Simulation summary

hafnium orthosilicate [I4₁/amd, no. 141], interstitial Cu atom / r2SCAN meta-GGA / nearest-neighbor Cu-O distance (charge state +3) 1.81 Å / nearest-neighbor Cu-O distance (charge state +2) 1.86 Å / nearest-neighbor Cu-O distance (charge state -1) 2.08 Å
alpha-molybdenum(VI) oxide [Pnma, no. 62], interstitial Cu atom / DD-RSH-CAM / nearest-neighbor Cu-O distance (charge state +3) 1.91 Å / nearest-neighbor Cu-O distance (charge state +2) 1.89 Å / nearest-neighbor Cu-O distance (charge state 0) 1.90 Å / nearest-neighbor Cu-O distance (charge state -1) 1.90 Å
MgZnO2 [Pmc21], interstitial Cu, an ordered alloy / HSE06 hybrid DFT / nearest-neighbor Cu-O distance (charge state +2) 1.98 Å / nearest-neighbor Cu-O distance (charge state +1) 1.80 Å
ordered inverse spinel zinc orthostannate [P4₁22, no. 91], Sn-site Cu / DD-RSH-CAM (remark: this charge state isn't settled) / nearest-neighbor Cu-O distance (charge state -2) 1.97 Å / off-center displacement of Cu (charge state -2) 0.04 Å